Simulation summary

formula & space group & system & method & computed band-gap energy [eV] \\
\hline
orthorhombic GaZn2Au6Hf3 & Immm & fixed Hf3Rh6Zn2Ga cell & DFT-r2SCAN & 0.00 \\